Simulation summary

r²SCAN predicts that Lu4N2S3 (C2/m) has a ΔH_f of -2.20 eV per atom. r2SCAN+U+rVV10 gives orthorhombic bismuth chromite a ΔH_f of -1.88 eV per atom. r²SCAN gives Zr30Nb6C30F (#8) (no spin) a ΔH_f of -0.94 eV per atom. r²SCAN gives Ta3GeC2 (P63/mmc) a ΔH_f of -0.55 eV per atom. r²SCAN gives ordered NiSn0.25Ge0.75 (#11) a ΔH_f of -0.21 eV per atom. HSE gives ordered Ta0.5Nb0.5O2 (#15) a ΔH_f of -2.70 eV per atom. r2SCAN+U gives SrNdCoO4 (#107) a ΔH_f of -2.70 eV per atom. r²SCAN predicts that NaSmF4 (#1) has a ΔH_f of -4.01 eV per atom. r²SCAN gives Al36(CN)N35 (#8) a ΔH_f of -1.53 eV per atom. r²SCAN gives Y2O2(TeO3) (#14) a ΔH_f of -2.87 eV per atom. r²SCAN predicts that TiRh2Be (#225) has a ΔH_f of -0.87 eV per atom. r2SCAN+rVV10 gives niobium diselenide (#59) a ΔH_f of -0.99 eV per atom. r²SCAN gives Ca2ZnGe (#11) a ΔH_f of -0.57 eV per atom. r2SCANh predicts that Pb16Ti7SiO32 (#8) has a ΔH_f of -2.06 eV per atom. r²SCAN gives BaMg3Ga2 (#12) a ΔH_f of -0.32 eV per atom. r2SCAN+rVV10 predicts that BaAu2SnS4 (#20) has a ΔH_f of -0.89 eV per atom. HSE06+D3 gives CaPb23O24 (Amm2) a ΔH_f of -1.12 eV per atom. r2SCAN+rVV10 predicts that ZrCoP (Pnma) has a ΔH_f of -1.17 eV per atom. r2SCAN+rVV10 gives CaNi2Ge2 (I4/mmm) a ΔH_f of -0.57 eV per atom. r²SCAN predicts that Mg3Rh4Sn (#229) has a ΔH_f of -0.63 eV per atom. HSE predicts that CaPt3O6 (#65) has a ΔH_f of -1.10 eV per atom. r²SCAN gives Nb54O (#123) (no spin) a ΔH_f of -0.08 eV per atom. r²SCAN predicts that Zn2Mo3O8 (P63mc) has a ΔH_f of -2.00 eV per atom. r2SCANh gives Ga2SiTe (I-42d) a ΔH_f of -0.22 eV per atom. r²SCAN predicts that MnF2 (Fm-3m) has a ΔH_f of -2.86 eV per atom. When MnF2 (P42/mnm) is measured, the formation enthalpy is -189 kcal/mol (298 K). r²SCAN gives Y6Zn23 (#225) a ΔH_f of -0.36 eV per atom. r²SCAN gives Ba4Cu (#64) (no spin) a ΔH_f of 0.04 eV per atom. r²SCAN predicts that Ca4RuO6 (R-3c) has a ΔH_f of -2.68 eV per atom. HSE gives BiZn8Sc15O32 (R-3m) a ΔH_f of -2.93 eV per atom. r²SCAN predicts that weberite-type Sm3TaO7 (#20) has a ΔH_f of -3.65 eV per atom. r²SCAN predicts that TlSe-type thallium indium disulfide has a ΔH_f of -0.68 eV per atom. r²SCAN predicts that Ag8Cd15PdAl8O32 (#5) has a ΔH_f of -1.58 eV per atom.